## Fe(111)/TiSe2(0001) interface
r2SCAN+rVV10 results
work of separation: 1.76 J/m²
shortest distance across: 2.27 Å
contact potential: -1.67 eV

## AgAlTe2(103)/WSe2(0001) interface
r2SCAN+rVV10 results
work of separation: 0.202 J/m²
shortest distance across: 2.88 Å
interface dipole: 0.441 eV

## Au(111)/MnSe(100) interface
r2SCAN+rVV10 results
remark: this method failed a lab check: work of separation
work of separation: 1.01 J/m²

## TaC(100)/AgI(100) interface, fit 2
r2SCAN+rVV10 results
remark: this method failed a lab check: work of separation
work of separation: 0.721 J/m²